DFT results

crystal  symmetry  case  method  remark  work function [eV]
orthorhombic TiPdP(001) surface  Pnma  14.6 Å film  MS-B86bl  -  3.71
hexagonal La2Ni2GeSi(11-20) surface  P-6m2  4.1 Å film  BEEF-vdW  -  3.78
Zr3AlN  Cmcm  (110) surface, 6.4 Å film  r2SCAN+SOC  -  3.40
orthorhombic YPd6Zn5(010) surface  Cmmm  6.2 Å film  SOGGA  -  4.42
rhombohedral La2YSc(11-20) surface  R3m  3.5 Å film  PBEsol  -  2.84
AuBi  -  (110) surface slab, about 10 Å thick  HISS+SOC  doubtful  4.48
Ti6RuFe  -  (100) surface slab, about 11 Å thick ({110} on the underlying tetragonal axes), with Co for the outermost Fe  AM05  -  3.50
trigonal InAuCuBi(11-20) surface  P3m1  4.3 Å film  rev-vdW-DF2  -  4.60
CrMnAl2  -  (110) film, about 10 Å thick, with Ga for the outermost Al  WC  doubtful  4.43
MoPd3  R-3m  (11-20) surface, 8.2 Å film  vdW-DF-cx  -  4.54
tetragonal PdIn4(101) surface  P4/nbm  8.5 Å film  LDA  -  4.40
Au3Ag4In2  C2/m  (001) surface, 8.2 Å film  HSE06  -  4.49
ScRhGe  Pnma  (010) surface, 4.1 Å film  PBEsol  -  4.10
monoclinic Pt3Cu4(100) surface  C2/m  5.2 Å film  MGGAC  -  4.79
alpha-VIr(100) surface  -  8.6 Å film  HSE12s  -  4.69
tetragonal W2Mo(001) surface  I4/mmm  9.4 Å film  r²SCAN  -  4.10
monoclinic OsSbTe(110) surface  P21/c  8.9 Å film  LDA  -  4.89
tetragonal WV2O6(100) surface  P42/mnm  9.3 Å film  PBEsol  doubtful  5.26
hexagonal Sc3CoAl3Sn2(10-10) surface  P-62m  12.0 Å film  r2SCAN+rVV10  -  3.89
orthorhombic HfNiSi3(100) surface  Cmmm  5.8 Å film  PBEsol  -  4.72
tetragonal FeCo5(110) surface  P4/mmm  5.2 Å film  HSE06  doubtful: the cells may be in different spin or electronic states, so their differences needn't come from the stated change  4.19
tetragonal Sr2Cu6As5(101) surface  I4/mmm  8.2 Å film  PBEsol  doubtful: the cells may differ in a second way, such as a distortion that only some of them made, so their differences needn't come from the stated change  4.39
Ti4Nb4Zn  I4/mmm  (100) surface, 18.7 Å film  LDA  -  3.14
monoclinic La6PS5(010) surface  C2/m  6.2 Å film  r²SCAN  -  2.07